According to LAK, ZrWN₂ (P4/mmm) (at 1.5 GPa) has a density of states within about 0.2 eV of the Fermi energy of 0.479 states/eV per atom and an average Fermi velocity of 6.259 10⁵ m/s. At the DFT (r2SCAN) level, NiS (P6₃/mmc) (using the NiSe cell parameters) (remark: doubtful) shows a density of states within about 0.2 eV of the Fermi energy of 0.801 states/eV per atom. At the PW91 level, SiC (P63/mmc) shows a density of states within about 0.2 eV of the Fermi energy of 0.118 states/eV per atom. According to DFT (r2SCAN), Zr₂TiN₃ (P3̄m1) has a density of states within about 0.2 eV of the Fermi energy of 0.332 states/eV per atom. At the DFT (LDA) level, MoRuSi (F4̄3m) (using the MoCoSi cell parameters) shows a density of states within about 0.2 eV of the Fermi energy of 0.159 states/eV per atom and an average Fermi velocity of 4.703 10⁵ m/s. At the DFT-PBEsol level, MoW3 (Fm-3m) (+2% biaxial strain in the (001) plane, other dimensions held) (remark: doubtful: the k-mesh, or the interpolation on it, may be too coarse) shows a density of states within about 0.2 eV of the Fermi energy of 0.527 states/eV per atom and an average Fermi velocity of 5.210 10⁵ m/s. According to DFT-PBE, WSiC₂ (P3m1) (strained +3% in shear between [11̄00] and [0001]) has a density of states within about 0.2 eV of the Fermi energy of 0.328 states/eV per atom. According to DFT (LDA), IrPt₂NiSi₂ (R3̄m) (at 8 GPa) has a density of states within about 0.2 eV of the Fermi energy of 0.656 states/eV per atom.